Simulation summary

When the gas-phase dissociative ionization e⁻ + SnH2(PMe3) → SnH2 + PMe3⁺ + 2 e⁻ is calculated with CCSD(T)//ωB97X-D3(BJ) (remark: not checked against measurements), the thermochemical threshold energy at 0 K is 9.00 eV.